Simulation summary

At the r2SCAN level, tetragonal MoCs2F5 [P4/mmm] (+1.5% biaxial strain in the (001) plane) (remark: not the ground state; without LO-TO splitting) shows a highest Γ-point phonon frequency of 500 cm-1.
At the WC level, trigonal Hg4STe3 [P3m1] shows an atomic volume of 32.6 A^3/atom.